{"compound": "cubic Na6OTe2", "space_group": "Fm-3m", "method": "r²SCAN", "wavenumber of the lowest-lying optical phonon at the Brillouin zone centre (negative if imaginary) [cm-1]": 22.26, "average electronic part of the relative permittivity": 4.766, "directionally averaged long-wavelength refractive index": 2.183, "birefringence n∥ − n⊥ relative to the optic axis": 0.000}